the reaction Si(CH3)3(OC(CH3)(CHC(CH3)(O)))* → acac* + Si(CH3)3* on Pt(111), acac: acetylacetonate / rev-vdW-DF2 (remark: this method missed its lab check) / activation barrier from the adsorbed reactant 1.23 eV / energy of the transition state relative to the gas-phase reactant -0.58 eV
SiBrI3_ads → SiBrI2_ads + I_ads on silicon-terminated Mo5Si3(110) / rev-vdW-DF2 (remark: this method missed its lab check; the barrier may be too low, as DFT didn't follow the whole path) / activation barrier from the adsorbed reactant 0.27 eV / energy of the transition state relative to the gas-phase reactant -2.33 eV
elementary step *Hf(NH)Br3 → *Hf(HBr)NBr2 on the Hf/N-terminated (100) surface of HfN / optB88-vdW//rev-vdW-DF2 (remark: the same calculation in rev-vdW-DF2 missed its lab check) / activation barrier from the adsorbed reactant 3.28 eV
elementary step CH3NH* → CH3* + NH* over Al/Cu-terminated η2-CuAl(001) with lattice axes ordered b < c < a / r2SCAN+rVV10//rev-vdW-DF2 (remark: the same calculation in rev-vdW-DF2 missed its lab check) / activation barrier from the adsorbed reactant 2.39 eV
the reaction Al(CH3)2(Cp)* → Al(CH3)(Cp)* + CH3* on Al-terminated RuAl(100) / RPBE//rev-vdW-DF2 (remark: an adsorbate's ring lies on the surface, and has nearly left its metal) / activation barrier from the adsorbed reactant 0.77 eV
reaction Sc(Me-amd)Cp2* → ScCp2* + Me-amd* on Al/Sc-terminated Al3Sc(111) precovered with 2.5 CH3CH(CH2)CH3 per nm², 2.03 nm² cell, Me-amd: N,N'-dimethylacetamidinate / r2SCAN+rVV10//rev-vdW-DF2 (remark: the same calculation in rev-vdW-DF2 missed its lab check on clean surfaces' barriers; the barrier may be far too high, as the path may not begin at the reactant's lowest pose) / activation barrier from the adsorbed reactant 2.44 eV / energy of the transition state relative to the gas-phase reactant 1.07 eV
the reaction Rh(CH2CHCH2)(CO)2* → Rh(CH2CHCH)(CO)2* + H* on Si-terminated MnP-type RhSi(011) (axes b < a < c) precovered with 7.6 I per nm², 1.58 nm² cell / r2SCAN+rVV10//rev-vdW-DF2 (remark: the same calculation in rev-vdW-DF2 missed its lab check on clean surfaces' barriers; an adsorbed state may be short-lived; the layer rearranges into a higher form than its reference, and a lower one may exist; only an estimate, as no saddle converged) / activation barrier from the adsorbed reactant 3.08 eV
reaction Rh(acac)(cod)* → Rh(CH3C(O)CHC(CH2)O)(cod)* + H* on Rh(111) precovered with 11.4 Al per nm², 1.57 nm² cell, acac: acetylacetonate, cod: 1,5-cyclooctadiene / r2SCAN+rVV10//rev-vdW-DF2 (remark: the same calculation in rev-vdW-DF2 missed its lab check on clean surfaces' barriers; a bond is so stretched that an adsorbate may be little more than its pieces; the layer has a lower arrangement that the search missed; the surface itself rearranges; the search may have missed a lower arrangement of the layer; the slab's lower magnetic state isn't used) / activation barrier from the adsorbed reactant 1.33 eV